First-principles data

## tetragonal BiMnO6Sn in #102, (100) surface plane, outermost layer O, subsurface 2 O, BiMnSn, 2 O, O, O, 2 O, BiMnSn and 2 O, from the bulk band edges
HSE results
ionization potential (IP): 6.77 eV